Simulation summary

Task: estimate the DD-PBE0 result for oxygen vacancy in amorphous mixed In–Ga oxide, metal ratio In:Ga = 1:1 (sample #1, 180 atoms) (remark: a learned potential made the glass; not checked against measurements; corrected for the glass's own relaxation).
Answer: trap depth below E_C of the (+2/0) level, with the energetically preferred site taken for each charge 0.04 eV

Task: estimate the r2SCAN+rVV10 result for Mo(110), with half a layer of O in threefold hollows (2×1), after adsorbing 14.3 F per nm² (1.12 nm² cell) (remark: a rebuilt layer, which a real surface needn't reach).
Answer: mean Bader charge of added F bonded to 2 Mo -0.64 e and r(F-Mo), average bond length for added F atoms bonded to 2 Mo 2.051 angstrom

Q: What does CCSD(T)//ωB97X-D3(BJ) give for dissociative electron capture by Rh(CO)(PF3) in the gas phase giving Rh(CO) + PF3⁻ (remark: not checked against measurements; some of this molecule's thresholds have a large triples correction)?
A: The thermodynamic threshold energy at 0 K is 2.02 eV.

Task: estimate the r2SCAN-D4/SMD//B3LYP-D4 result for the aqueous reaction H2O2 + GeH(OH)2(GeH3) → H2O + GeH(OH)2(OGeH3) (undissociated molecules at 1 mol/L in pure water, no explicit solvent) (remark: checked against only a few measurements).
Answer: change in Gibbs energy on reaction at 25 °C -367.5 kJ/mol

Task: estimate the transition-state theory on rev-vdW-DF2//r2SCAN+rVV10 result for RuO4 adsorbed on a full inhibitor layer of 1,3-dimethylimidazol-2-ylidene (bound by IMe + H* → C5H9N2*; 0.7 per nm²) on methylated amorphous SiO2 (a model of SiOCH), with 2.8 Si-CH3 and 1.4 OH per nm² (1.45 nm² cell, gas at 10 Pa) (remark: not checked against measurements; one patch of a glass that a learned potential made; the slab may have a lower form; with estimated vibrations).
Answer: lg θ_eq for molecular adsorption at 250 °C, with no reactions considered -8.9

Task: estimate the PBEsol ΔSCF on r2SCAN geometries result for a vacancy of Sc next to interstitial H in cubic Sc2O3 in Ia-3 (charge -2, on the Sc site with 6 O at 2.08 to 2.16 Å, atom: O with 1 H at 0.99 Å and 3 Sc at 2.17 to 2.23 Å, 1.0 Å from the defect) (remark: such values missed their lab check).
Answer: ΔE_B(O 1s) relative to the perfect crystal 0.99 eV

Task: estimate the r2SCAN+rVV10 result for the band of the skeletal bend at N bonded to two C and Hf (mixed with the skeletal bend at Hf bonded to Ge and three N; torsion of CH3 bonded to N; one mode per cell) at the reacting site after the step Ge-H* + Hf(NMe2)4 → Ge-Hf(NMe2)3* + HNMe2 on H-passivated Ge(100)-2×1 surface made up of H–Ge–Ge–H dimers (lateral cell size 1.3 nm²) (remark: not checked against measurements; this method's intensities are noisy on Si and Ge, and weak ones by twofold or more; the product may have lower forms).
Answer: IR intensity per cell from the dynamic dipole normal to the surface 3.8 km/mol

Task: estimate the transition-state theory on r2SCAN-D4//PBE0-D3(BJ) result for the gas-phase reaction P(OiPr)3 + H2O → P(OH)(OiPr)2 + iPrOH (remark: not checked against measurements; the barrier from the reactants' complex may be much higher).
Answer: log10 of the reaction frequency per molecule (s⁻¹) in 100 Pa of co-reactant at 200 °C -15.0, log10 of the reaction frequency per molecule (s⁻¹) in 100 Pa of co-reactant at 300 °C -12.1 and log10 of the reaction frequency per molecule (s⁻¹) in 100 Pa of co-reactant at 400 °C -10.0

Task: estimate the RPBE result for the vacancy-mediated Sc self-diffusion jump in AlSc in Pm-3m, no. 221 (jump vector (1, 0, 0) in fractional coordinates, jump length 3.37 Å) (remark: not checked against measurements; may depend on the cell's size; the crystal distorts easily, so it may depend on the cell).
Answer: activation barrier for the jump 1.31 eV

Q: What does r2SCAN+rVV10 give for Zr-alloyed CaTiO3 perovskite with 1 Zr on the Ti sublattice per 8 formula units (P1, fully optimized at zero pressure) (remark: not checked against measurements)?
A: The O character of the VBM is 0.95 and the Ti contribution to the conduction band minimum is 0.95.

Task: estimate the PBEsol (partly with r2SCAN force constants) + T-matrix and Boltzmann transport result for Al_i in 3C-silicon carbide (defects of charge +3 at 1 × 10²⁰ cm⁻³, no scattering by free electrons or holes) (remark: the same calculation in r2SCAN missed its lab check on dopants that give free carriers; the defect's scattering is probably a little low; may not be converged in the phonon mesh).
Answer: lattice contribution to the thermal conductivity at 200 K 426 W/(m·K), lattice contribution to the thermal conductivity at 400 K 194 W/(m·K) and lattice contribution to the thermal conductivity at 600 K 131 W/(m·K)

Task: estimate the r²SCAN result for an O atom (of a hydroxyl; neighbours In at 2.08 Å (which has 6 O), In at 2.18 Å (5 O); H at 0.995 Å; 1.0 Å from the defect) at interstitial H (charge -1; as a hydroxyl; nearest metals In at 2.5 Å, Ga at 2.5 Å, In at 2.6 Å, In at 2.6 Å and In at 2.9 Å) in amorphous oxide of In and Ga in the atomic ratio 2:1 (remark: not checked against measurements; a learned potential made the glass; it may ionize in a larger cell; metals trap two of the electrons, and in HSE06 such forms are almost never as stable as charge +1; includes a lasting rearrangement of the glass; without the cell's charged background, about 0.2 eV higher per unit of positive charge; with the core hole its sign may differ).
Answer: initial-state oxygen 1s core-electron binding energy minus its mean value in the film without defects 0.04 eV and change in the atom's initial-state O 1s binding energy on introducing the defect 0.18 eV